Calculated properties

crystal  functional  remark  activation barrier from the adsorbed reactant [eV]  energy of the transition state relative to the gas-phase reactant [eV]
H-elimination step cyclo[C(CHCH2)CHCHCHCHCH]* → cyclo[C(CHCH)CHCHCHCHCH]* + H* on an Ru(0001) slab  optB88-vdW//rev-vdW-DF2  the same calculation in rev-vdW-DF2 missed its lab check  0.57  -2.82